DFT results

BaZnS2 in P42/m by MACE-MPA-0 (machine-learned potential) → bulk elastic modulus 24 GPa
V4W5 in I4/mmm by PBEsol → bulk elastic modulus 267 GPa
InGaAl4N2P4 in Cm by MACE-MPA-0 (machine-learned potential) → bulk elastic modulus 100 GPa
Zn3CuO4 in Pm-3m, No. 221 by SevenNet-l3i5 (machine-learned potential) → bulk elastic modulus 170 GPa
La2PdAs in Cmcm, No. 63 by MACE-MPA-0 (machine-learned potential) → bulk elastic modulus 57 GPa
Sc4CuAuAg6 in I4mm, No. 107 by PBEsol → bulk elastic modulus 110 GPa
AtBr2Cl in Cmc21 by rVV10 → bulk elastic modulus 18 GPa
Ba6RuOsN6O in R3, No. 146 by SevenNet-0 (machine-learned potential) → bulk elastic modulus 35 GPa